First-principles data

With r2SCAN meta-GGA, we obtain for an H atom (neighbours Zn at 1.74 Å (which has 4 O), Ga at 2.03 Å (3 O); nearest O at 2.48 and 2.61 Å; H at 1.82 Å) with the most spin in its sphere at an O vacancy holding two H (charge +1; as two H on metals; the missing O was bonded to 2 Ga and 1 Zn; nearest metals Ga at 1.8 Å, Ga at 2.2 Å, Zn at 2.3 Å, Ga at 2.9 Å and Ga at 3.2 Å) in amorphous Ga-Zn oxide (Ga:Zn = 5:1) (remark: a learned potential made the glass; the structure isn't a minimum in HSE06; this form is never the stable one in HSE06) an isotropic part of the ¹H hyperfine tensor of 953 MHz, a ¹H hyperfine interaction along the principal axis of weakest coupling of 949 MHz, a ¹H hyperfine coupling tensor principal component (intermediate in magnitude) of 953 MHz and a ¹H HFCC (largest-magnitude principal component) of 956 MHz.
Calculations on a single F atom on a freestanding 1H-MoS2 monolayer with one S vacancy in the top surface with transition-state theory on rev-vdW-DF2 on r2SCAN+rVV10 geometries (remark: not checked against measurements; bonds of the sheet break open; the atom probably desorbs more easily than it passes; rough, by a factor of ten or more; no tunnelling) yield a log10(k / s⁻¹) for passage through the sheet from the landing site on approach from above, 25 °C of -83.6 and a log10(k / s⁻¹) for passage through the sheet from the landing site on approach from above, 400 °C of -29.9.
With PBEsol ΔSCF on r2SCAN+rVV10 geometries, we obtain for an F atom (bonded to Mo; F-Mo 1.84 Å; one of 2 alike) of intact adsorbed MoF6 on HfO2(001) (monoclinic, hydroxylated, bridging OH at 7.6 nm⁻²) (coverage 0.95 per nm²) (remark: not checked against measurements; at best metastable, as a reacted form is lower; less sure, as electrons probably drifted into a level that the hole pulls down) a F 1s core-electron binding energy shift (ΔCEBE) relative to F bound to Mo in an isolated MoF6 molecule of -2.92 eV.
With B3LYP-D4/C-PCM, we obtain for the aqueous oxidation of the Si-H bond of Si-H at a corner of a ten-atom cage cut from silicon and capped with H, as on a (111) face (a cluster model of silicon) by H2O2 with HF (3 further explicit waters, etchant at 1 mol/L, its parts already together, one-step oxidation) (remark: this method missed its lab check) an increase in Gibbs energy at 25 °C across the pair of points setting the barrier in ωB97M-V of 138.3 kJ/mol.
With r2SCAN molecular dynamics, we obtain for the recoil ejection of O from the surface of H-terminated Si0.5Ge0.5(100)-(2×1), one H per dimer atom, with added O at 3.3 nm⁻² (kick along the outward normal to the O atom, which has 2 O-Si bonds to the surface and lies 1.36 Å below the highest atom, 1.22 nm² cell at 0 K, one trajectory after a recoil of 12.35 eV) a sphere-integrated magnetic moment on the O after 4.53 fs of 0.00 μB, a sphere-integrated magnetic moment on the O after 9.65 fs of 0.00 μB, a sphere-integrated magnetic moment on the O after 14.75 fs of 0.50 μB, a sphere-integrated magnetic moment on the O after 22.11 fs of 0.99 μB, a sphere-integrated magnetic moment on the O after 30.63 fs of 1.04 μB and a sphere-integrated magnetic moment on the O after 42.92 fs of 1.21 μB.
With r2SCAN meta-GGA, we obtain for Sb_N in cubic WN (Pm-3m) a Bader charge on Sb of 1.35 e, a Sb site moment, m(Sb) of 0 μB, a relaxation volume of 15.2 Å³, a minimum Sb-N distance of 2.11 Å and a minimum Sb-W distance of 2.74 Å.
Calculations on Au_i in alpha-GeTe (R3m) with r2SCAN+rVV10 with HSE06 band edges (remark: a lower state may be missing; spin-orbit coupling matters here, and is left out; less sure for a partly filled d or f shell; this method missed its lab check) yield a (-/+) defect level above the top of the valence band of 0.52 eV and a (-/+) defect level below the bottom of the conduction band of 0.20 eV.
With r2SCAN with half a core hole, we obtain for an O atom (of a hydroxyl; neighbours Ga at 1.84 Å (which has 4 O), Zn at 1.89 Å (4 O); H at 0.987 Å; 0.99 Å from the defect) at interstitial H (charge +1; as a hydroxyl; nearest metals Zn at 2.4 Å, Ga at 2.5 Å, Ga at 2.8 Å, Ga at 2.8 Å and Ga at 2.9 Å) in amorphous Ga-Zn oxide (Ga:Zn = 2:1) (1 eV broadening, energy scale calibrated to ZnO's measured peak) (remark: not checked against measurements; a learned potential made the glass; includes a lasting rearrangement of the glass) an absorption cross-section at the only O K-edge peak of 1.40 Mb.
With RPBE, we obtain for B diffusion in the Σ9 symmetric tilt grain boundary of fcc Ir with (221) boundary plane and [1-10] tilt axis (remark: the same calculation in r2SCAN missed its lab check) an E_seg relative to the most stable bulk Ir site (negative = bound) of -1.55 eV.
With PBEsol on HSE06 geometries, we obtain for the Zr_Al-H_i complex in corundum (Al2O3) (charge -1, spin 1/2, about C1 symmetry, nucleus: Zr with 1 H at 1.77 Å and 6 O at 2.07 to 2.22 Å, part of the defect and with the most spin) (remark: not checked against measurements) a quadrupolar coupling constant of ⁹¹Zr of -48.3 MHz.
With DFT (PBEsol), we obtain for random substitution of copper by argon in cubic Cu (Fm-3m) (2.9 per 100 lattice sites) (remark: the lattice partly rebuilt itself on relaxing; a cell changed shape, which a film might not allow) an RMS atomic displacement from lattice sites of 0.32 Å and a largest principal lattice strain in any cell vs. the perfect crystal at the same volume (±2 points) of 6.2 %.
With LAK ΔSCF on r2SCAN geometries, we obtain for an O atom (neighbours Ga at 1.90 Å (which has 4 O), Zn at 2.07 Å (5 O), In at 2.08 Å (4 O), Zn at 2.08 Å (3 O); 2.57 Å from the defect) at interstitial H (charge -1; as H on metal; nearest metals Zn at 1.6 Å, In at 2.1 Å, In at 2.6 Å, In at 3.0 Å and In at 3.4 Å) in amorphous In-Ga-Zn oxide (In:Ga:Zn = 2:1:2) (remark: not checked against measurements; a learned potential made the glass; usually not the lowest form at this charge; without the cell's charged background, about 0.2 eV higher per unit of positive charge) an O 1s chemical shift in binding energy, referenced to the average of all O sites in the defect-free film of -0.04 eV.
With harmonic transition-state theory on rev-vdW-DF2, we obtain for the reaction NH3* + O* → NH2* + OH* on Rh(100) (remark: this method missed its lab check on barriers; the barrier may be too low, as DFT didn't follow the whole path) a log10 of the forward rate coefficient in s⁻¹ per surface site at 200 °C, for unit coverages of the reactants of 6.6, a log10 of the forward rate coefficient in s⁻¹ per surface site at 300 °C, for unit coverages of the reactants of 7.4, a log10 of the forward rate coefficient in s⁻¹ per surface site at 400 °C, for unit coverages of the reactants of 7.9 and a lg(k_rev/s⁻¹) at 300 °C, site-normalised, unit coverages of 7.1.
With LAK ΔSCF on r2SCAN geometries, we obtain for the O atom (of those within 4 Å) whose 1s level changes most at an O vacancy holding one H (charge +1) in amorphous In-Zn mixed oxide with a molar In-to-Zn ratio of 5:1 (remark: not checked against measurements; a learned potential made the glass; without the cell's charged background, about 0.2 eV higher per unit of positive charge; some sites include a lasting rearrangement of the glass) an average O 1s binding energy shift of 21 sites with respect to the O average in the defect-free film of 0.19 eV, an O 1s chemical shift with respect to the average O 1s binding energy in the defect-free film, lowest of 21 sites of -0.30 eV, a XPS binding-energy shift of O 1s from the oxygen average in the defect-free film (highest value among 21 sites) of 0.71 eV, a mean core-level binding-energy shift ΔEB of O 1s (8 sites bonded to 3 In and 1 Zn, zero at the O average of the defect-free film) of 0.35 eV and an O 1s core-level shift (CLS) averaged over the 9 sites with 4 In as bonded neighbours and referenced to the mean O binding energy in the defect-free film of 0.06 eV.
Calculations on the reaction SiCl4 → SiCl3* + Cl* (dissociative adsorption) on bare Ta(110) surface (1.23 nm² cell) with r2SCAN+rVV10 (remark: this method missed its lab check on barriers; other bonds change too) yield a barrier for the reverse reaction of 6.96 eV.
Calculations on the recoil ejection of AlCl from the surface of initially bare Al(100), then modified (added Cl: 12.6 per nm²) (kick along the outward normal to the group fragment of 1 Al and 1 Cl as a whole with ligands that it shared with its neighbours, which has 4 Al-Al and 1 Cl-Al bonds to the surface and whose Al lies 3.74 Å below the highest atom, 1.27 nm² cell at 0 K, one trajectory after a recoil of 5.922 eV) with r2SCAN molecular dynamics yield a PE gain (t = 113.7 fs) of 2.78 eV, a PE gain (t = 135.8 fs) of 3.00 eV, a PE gain (t = 161.96 fs) of 3.20 eV, a PE gain (t = 200.39 fs) of 4.05 eV and a PE gain (t = 247.09 fs) of 4.04 eV.
With CCSD(T) with a fixed core hole on r2SCAN+rVV10 geometries, we obtain for an O atom (bonded to C) of gaseous carbonyl fluoride (COF2) (isolated molecule) an O 1s XPS peak shift in binding energy, referenced to O with 2 bonded H neighbours in H2O vapour of 0.81 eV.
Calculations on N_O in rhombohedral perovskite LaAlO3 (net spin 2 μB at charge +1 and 1 μB at charge 0) with HSE06 + one-dimensional multiphonon theory (remark: one charge is never the lowest (negative U); the spin is unsure; the carrier changes its orbital on the way; such values missed their lab check badly, and real capture can be far faster) yield a direct multiphonon hole capture cross-section at 300 K, charge state 0 of 1.3e-16 cm², a direct multiphonon hole capture cross-section at 150 K, charge state 0 of 1.2e-16 cm², a direct multiphonon hole capture cross-section at 450 K, charge state 0 of 1.4e-16 cm², a direct multiphonon rate coefficient for hole capture at T = 300 K into the defect with initial charge q = 0 of 9.6e-10 cm³/s and an Ea(σp) near 300 K, q = 0 before capture of 0.01 eV.
With RPBE, we obtain for Cl_i in orthorhombic LuSi (Cmcm) (remark: not checked against measurements) a ΔEf relative to the most stable Cl site (Si-rich limit set by E_f = 0 for a native defect) of 0.88 eV.
Calculations on a shorted capacitor of polar (Pca21) Hf0.5Zr0.5O2 (001) between Mo(110) electrodes (8 cation planes thick, ordered alloy, bcc Mo strained to fit the film, abrupt single-domain model, polarization counted from cubic fluorite, with Pt in place of the metal of the electrode's first plane at its top interface, polarized away from the top interface) with TASK on r2SCAN+rVV10 geometries (remark: not checked against measurements; an electrode reconstructed) yield an out-of-plane internal field E_int in the film (positive if parallel to the polarization) of -4.5 MV/cm.
Calculations on the etch step (*N)2SiF2 + H(g) → (*N)SiF2• + *NH (H• breaking the Si-N back bond, from the N side; once the site has reacted with 1 HF) on amorphous Si3N4 with 4.3 × 10¹⁴ F/cm² and 4.3 × 10¹⁴ NH/cm² (at a site with one Si that starts bonded to F at 1.58, F at 1.58, N at 1.72 and N at 1.74 Å, whose 1.74 Å bond breaks, 1.16 nm² cell) with HSE06-D3(BJ)//r2SCAN+rVV10 (remark: not checked against measurements; its edge-sharing tetrahedra may be unusually reactive; one patch of a glass that a learned potential made; one site of one small amorphous model; the surface is metastable, as it has a lower form) yield a ΔE (separated reactants → product) of -0.37 eV.
In the lab, SiC (phase not stated) shows a defect level above the valence band of 0.42 eV (for Be, Hall mobility, acceptor, one of two levels of double acceptor, simplified analysis, Hall measurements). With HSE06 hybrid DFT, we obtain for Be_Si in zinc-blende SiC (net spin 1 μB at charge -1 and 0 μB at charge -2) a (2-/-) defect level above the top of the valence band of 1.22 eV and a (2-/-) defect level below the bottom of the conduction band of 1.01 eV.
With HSE06 hybrid DFT, we obtain for an Al vacancy near the interface of Si3N4 on the polar faces of Al0.25Ga0.75N (3.2 Å into the Al0.25Ga0.75N from interface 1, the metal face, (0001), of Al0.25Ga0.75N against Si3N4, at a site bonded to 4 N) (remark: one site in one model; a nearby site is lower; a lower state of another sort isn't counted; the defect moves or rebonds away from this site; this method missed its lab check) a vertical transition level relative to the valence band maximum of Al0.25Ga0.75N, q = -2 → -3 of 3.00 eV, an E(q = -3, geometry of q = -2) − E(q = -3, relaxed geometry) of 0.74 eV and a total mass-weighted displacement, -2/-3 of 2.8 amu^½ Å.
Calculations on the etch step CHF3(g) → CF2 (near the surface, with no covalent bond to it) + F (on 1 C) + H (on 1 C) (CHF3 breaking its C-F bond) on clean C(100)-(2×1) diamond with symmetric dimers (1.01 nm² cell) with r2SCAN+rVV10 (remark: other bonds change too; r2SCAN+rVV10's magnetism here may be an artefact; charges from the smooth valence density) yield a transition-state Bader charge q of the reacting fluorine atom of -0.53 e.
With r2SCAN+rVV10 with HSE06 band edges, we obtain for B on Mg's site in MgZnSe2 (P-4m2) (an ordered alloy) (remark: a charge may not be stable; a further charge may be stable; this method missed its lab check) a highest stable defect charge state of 1 e and a lowest value of q among the stable charge states of -1 e.
Calculations on an intermediate of the gas-phase ligand exchange Zr(N(CH3)2)4 + AlCl3 → Zr(N(CH3)2)3Cl + Al(N(CH3)2)Cl2 (singlet, with both the old and the new bonds, off the path) with ωB97X-D3(BJ) yield a relative entropy at 298 K and 1 bar (vs. separated reactants) of -202.9 J/(mol K) and a total Hirshfeld charge of the reactant 1 fragment of 0.19 e.
Calculations on the Al_Zr-F_O complex in ordered Hf0.5Zr0.5O2 (Pc) (polar orthorhombic phase, Hf and Zr in alternate (001) planes, charge -1, spin 1/2, on the O site with 1 Hf and 2 Zr at a mean 2.11 Å, about C1 symmetry, nucleus: Zr with 7 O at 2.06 to 2.29 Å, 3.49 Å from the atom with the most spin) with PBEsol on HSE06 geometries (remark: hardly checked against measurements for such a metal; much of the isotropic part may be the PAW potential's error; the isotropic part is numerically unsure by about 3 MHz; the orbital term is left out, and may be large; the isotropic part lacks core polarization) yield an a_iso(⁹¹Zr) of 11.8 MHz.
With r2SCAN-D4//ωB97X-D3(BJ), we obtain for the gas-phase abstraction Ga(C2H5)3 + CF3 → Ga(C2H4)(C2H5)2 + CHF3 a reaction enthalpy ΔHr (298 K) of -66.5 kJ/mol.
With r2SCAN+rVV10, we obtain for the band of the Hf-N stretch of N bonded to two C and Hf (mixed with the motion of the slab's own bonds; the lower in wavenumber of 2 such; one mode per cell) at the reacting site after the step N-H* + Hf(NEtMe)4 → N-Hf(NEtMe)3* + HNEtMe on (2×1)-reconstructed Si(100) surface with each dimer capped by one NH2 and one H and all NH2 on the same side of the row (1.2 nm² cell) (remark: the product may have lower forms) a mean internuclear distance r of the bonds taking part in the stretch of 2.069 Å and an interatomic force constant along the bond axis, from the Cartesian Hessian of 14.5 eV/Å².
With ωB97X-D3(BJ), we obtain for the transition state of the gas-phase ligand exchange MoO2(acac)2 + SiH(CH3)3 → MoH(O)2(acac) + Si(CH3)3(OC(CH3)(CHC(CH3)(O))) (singlet path; acac: acetylacetonate) a d(Mo–O) of the breaking bond of 2.12 Å, a Mo–O Mayer BO (bond being broken) of 0.48, a d(Si–H) of the breaking bond of 1.62 Å, a Si–H Mayer BO (bond being broken) of 0.43, a forming Mo–H bond length of 1.82 Å and a Mayer bond order of the developing molybdenum–hydrogen bond of 0.47.
Calculations on the reaction (CH3)2NNH2* → CH3N(CH2)NH2* + H* on Mo(110) precovered with 1.7 C6H6 per nm² (1.75 nm² cell) with harmonic transition-state theory on r2SCAN+rVV10//rev-vdW-DF2 (remark: the same calculation in rev-vdW-DF2 missed its lab check on clean surfaces' barriers; may be too fast, as any rise to the separated fragments isn't counted) yield a base-10 logarithm of the forward reaction rate constant in s⁻¹ at 200 °C of 10.0, a base-10 logarithm of the forward reaction rate constant in s⁻¹ at 300 °C of 10.5 and a base-10 logarithm of the forward reaction rate constant in s⁻¹ at 400 °C of 10.8.
With RPBE on r2SCAN geometries, we obtain for Ag_i in tetragonal TiTaN2 (I41/amd) (an ordered alloy) (remark: not checked against measurements; it pushes an atom of N off its site) a dissolution energy of Ag, referenced to bulk Ag of 10.66 eV.